First-principles data

At the HSE06 level, polar orthorhombic (Pca21) HfO2 with Fe on 18.8% of the cation sites and compensating vacancies on 4.69% of the O sites (zero stress, single Hf26Fe6O61 SQS, single domain, axis 1 ∥ long axis, axis 3 ∥ P (fluorite reference)) (remark: not checked against measurements) shows an elastic stiffness coefficient c44 (Voigt notation) of 68 GPa, an elastic stiffness coefficient c55 (Voigt notation) of 46 GPa and an elastic stiffness coefficient c66 (Voigt notation) of 91 GPa. At the LAK on r2SCAN geometries level, an In atom (bonded to 5 O at 2.07 to 2.18 Å) in am-In2O3 (defect-free, melt-quenched sample 4) (remark: such values missed their lab check, which had only other elements; a learned potential made the glass) shows a ¹¹⁵In quadrupole coupling C_Q (eQV_zz/h) of 205 MHz. According to HSE06, Cu replacing Hf (CuHf) in monoclinic hafnium oxide (charge -2, spin 1/2, about C1 symmetry, nucleus: O with 1 Cu at 1.91 Å and 2 Hf at 1.99 to 2.09 Å, 1.91 Å from the atom with the most spin) has an integrated p spin density inside the atomic PAW sphere of 0.047 electrons. At the HSE06 on r2SCAN geometries level, a Ga atom (bonded to 4 O at 1.84 to 1.86 Å) in low-density amorphous InGaZnO4 (4.75 g/cm³) (defect-free, melt-quenched sample 1) (remark: such values missed their lab check; a learned potential made the glass) shows a ⁷¹Ga quadrupolar coupling constant C_Q of 17.6 MHz. According to HSE06, Pd on Si's site in beta-Si3N4 (P63/m) (net spin 2 μB at charge 0 and 3 μB at charge -1) (remark: the spin is unsure; a lower electronic state was found; such energies were too low in their lab check) has a vertical luminescence energy for conduction-band electron capture, initial defect charge 0 of 3.53 eV, a vertical photoionization energy for electron emission from charge state -1 of 4.97 eV, a vertical PL energy, valence band hole captured by the defect at q = -1 of 0.80 eV and an E_opt (vertical), hole photoionization to the valence band from charge 0 of 2.24 eV. At the r2SCAN + Boltzmann transport level, AlB2 (P6/mmm) (remark: this method missed its lab check) shows an a-axis phonon-limited resistivity at 373 K of 6.10 μΩ cm, a c-axis phonon-limited resistivity at 373 K of 5.09 μΩ cm and a direction-averaged phonon-limited resistivity at 373 K of 5.72 μΩ cm. At the transition-state theory on rev-vdW-DF2//r2SCAN+rVV10 level, the reaction [C2H3O2]* + MoCl5 → Cl* + [C2H3O2]MoCl4* at a full inhibitor layer of acetic acid (bound by AcOH → C2H3O2* + ½ H2; 6.8 per nm²) on clean Co(0001) surface (in-plane cell area 1.47 nm², pressure of the gas 10 Pa) (remark: not checked against measurements; an unconfirmed saddle; each molecule is taken to wait as the bound ion; the adsorbed precursor is ionized, so this holds only at about one per cell; with estimated vibrations) shows an Ea(from adsorbed state, 400 °C) in the Arrhenius rate law of 1.94 eV, a decadic logarithm of the rate coefficient in s⁻¹ for reaction out of the adsorbed state at 400 °C of -2.4 and a log10 of the site-normalised forward rate (s⁻¹) at 400 °C, reverse step neglected of -6.3. At the transition-state theory on rev-vdW-DF2//r2SCAN+rVV10 level, the reaction P (adatom) + As (top layer) → P (top layer) + As (adatom) (an adatom's exchange into the top layer) on bare InAs(110) surface (surface cell area 1.57 nm²) (remark: not checked against measurements; a lower path may exist) shows a log10(k/s⁻¹) at 400 °C of 8.8, a log10(k/s⁻¹) at 550 °C of 9.4 and a log10(k/s⁻¹) at 700 °C of 9.9. According to r2SCAN+rVV10 on rescaled rev-vdW-DF2 geometries, substitutional P at a top-layer Co site of the Co/Si-terminated CoSi2(110) surface (remark: the same calculation in rev-vdW-DF2 missed its lab check on pure metals) has a P_Co defect formation energy with chemical potentials from gas-phase PH3 minus 3/2 H2 for P and the ferromagnetic elemental solid for Co of -0.19 eV and an E_seg (vs. equivalent site 3.8 Å deep, negative when this site is preferred) of -1.53 eV. According to HSE06, the tetragonal (P42/nmc) phase of Hf0.5Zr0.5O2 doped with Ho on 6.25% of cation sites, with 1.56% of the O sites vacant for charge compensation (zero external stress, random alloy modelled by one Hf15Zr15Ho2O63 SQS) (remark: not checked against measurements; 4f levels left out) has a calculated band gap Eg (counting any defect levels) of 5.83 eV. At the LDA level, zb-GaN:Ca,Ti with Ca on 4.17% and Ti on 4.17% of cation sites (zero external stress, random alloy modelled by one Ga44Ca2Ti2N48 SQS) (remark: not checked against measurements) shows an a-axis lattice constant of 4.489 Å. According to HSE06 + a hydrogenic model with r2SCAN's band mass, a substitutional Be impurity (BeGe) in diamond-cubic germanium (Fd-3m) (remark: an unsure finite-size correction; spin-orbit coupling matters here, and is left out; this method missed its lab check) has an acceptor ionization energy (-/0) of 0.01 eV, an acceptor level (-/0) below Ec of 0.75 eV, a double acceptor level (2-/-) above Ev of 0.05 eV and a double acceptor level (2-/-) below Ec of 0.71 eV. In experiments on Ge (Fd-3m), the defect level above the valence band is 0.023 eV (for Be, acceptor), the defect level above the valence band is 0.06 eV (for Be, acceptor), the defect level above the valence band is 58 meV (for Be, double acceptor, second level) and the defect level above the valence band is 0.02481 eV (for Be, double acceptor, first level, optical ionisation). According to harmonic transition-state theory on optB88-vdW//rev-vdW-DF2, the reaction C2* → 2 C* on Ru(0001) precovered with 11.8 F per nm² (1.02 nm² surface supercell) (remark: the same calculation in rev-vdW-DF2 missed its lab check on clean surfaces' barriers; the layer rearranges into a higher form than its reference, and a lower one may exist; the barrier may be too high, as the path starts above the reactants' lowest state) has a 200 °C forward rate constant, log10(k/s⁻¹) of -6.4, a 300 °C forward rate constant, log10(k/s⁻¹) of -3.0 and a 400 °C forward rate constant, log10(k/s⁻¹) of -0.6. According to LDA on r2SCAN+rVV10 geometries, a (111) slab in vacuum with 3 cation layers cleaved from bulk cubic ZrO2 (space group P-43m) (unpassivated, symmetry enforced) (remark: not checked against measurements) has a polymorph energy of the bulk from which the slab was cut, measured from the monoclinic (P21/c) bulk of 65.1 meV per cation. According to harmonic transition-state theory on rev-vdW-DF2, CH3C* → CH3* + C* on Si-terminated Mo5Si3(110) (remark: this method missed its lab check on barriers) has a 200 °C forward rate constant, log10(k/s⁻¹) of -10.5, a 300 °C forward rate constant, log10(k/s⁻¹) of -6.4, a 400 °C forward rate constant, log10(k/s⁻¹) of -3.5 and a log₁₀(k_−1/s⁻¹), reverse step, per site with θ = 1 for each reacting adsorbate, T = 300 °C of 1.0. At the ωB97X-D3(BJ) level, gaseous SiMe2(OMe)⁺ (singlet, cation of: methoxodimethylsilicon) shows a centre-to-ligand Si–C distance of 1.816 Å, a Si-O internuclear distance of 1.572 Å, a C–Si–C angle of 124 °, a smallest angle between Si–C and Si–O bonds at the same Si atom of 116 ° and a θ_max(C–Si–O) of 121 °.